Calculated properties

When CaMg₇Si₈O₂₄ in P1 is calculated with diffusion Monte Carlo on cohesion (with LDA's fixed nodes), the DMC atomization energy per atom is 6.05 eV/atom.
We ran diffusion Monte Carlo on cohesion (with LDA's fixed nodes) on antifluorite Na2Se in Fm-3m and found that its DMC atomization energy per atom is 2.87 eV/atom. In the lab, it shows a cohesive energy of 2.72 eV per atom (heats of formation).
When As₂O₅ in P2₁2₁2₁ is calculated with diffusion Monte Carlo on cohesion (with LDA's fixed nodes), the DMC atomization energy per atom is 4.11 eV/atom. When it is measured, the cohesive energy is 4.32 eV per atom.
We ran diffusion Monte Carlo on cohesion (with LDA's fixed nodes) on dehydroxylated pyrophyllite (Al₂Si₄O₁₁) in P-1 and found that its DMC atomization energy per atom is 6.498 eV/atom.
We ran diffusion Monte Carlo on cohesion (with LDA's fixed nodes) on BaAl₂Te₄ in P4/nbm and found that its DMC atomization energy per atom is 3.83 eV/atom.
When YB₅O₉ in P2₁/c is calculated with diffusion Monte Carlo on cohesion (with LDA's fixed nodes), the DMC atomization energy per atom is 6.80 eV/atom.
When Sr₆P₃N in R-3 is calculated with diffusion Monte Carlo on cohesion (with LDA's fixed nodes), the DMC atomization energy per atom is 3.56 eV/atom.
When matlockite-type SrClF is calculated with diffusion Monte Carlo on cohesion (with LDA's fixed nodes), the DMC atomization energy per atom is 4.91 eV/atom.
We ran diffusion Monte Carlo on cohesion (with LDA's fixed nodes) on LiAl₅S₈ in F-43m and found that its DMC atomization energy per atom is 4.39 eV/atom.
We ran diffusion Monte Carlo on cohesion (with LDA's fixed nodes) on rocksalt MgSe in Fm-3m and found that its DMC atomization energy per atom is 3.56 eV/atom. Measurements on MgSe (phase not stated) find a cohesive energy of 662 kJ/mol (heats of formation).
We ran diffusion Monte Carlo on cohesion (with LDA's fixed nodes) on CaIF in P4/nmm and found that its DMC atomization energy per atom is 4.49 eV/atom.
We ran diffusion Monte Carlo on cohesion (with LDA's fixed nodes) on fluorite-type SrCl2 in Fm-3m and found that its DMC atomization energy per atom is 4.33 eV/atom. As measured, SrCl2 (Fm-3m) has a cohesive energy of 4.23 eV per atom (heats of formation).